GGA-PBE gives Ca2Cl6Pb in P-3m1 an elastic stiffness c13 of 33.64 GPa, an elastic stiffness c33 of 46.81 GPa and an elastic stiffness c44 of 22.22 GPa.

PBE+D3(BJ) gives BiSbSe2Te in R3m an elastic stiffness c13 of 26.32 GPa, an elastic stiffness c33 of 47.80 GPa and an elastic stiffness c44 of 33.16 GPa.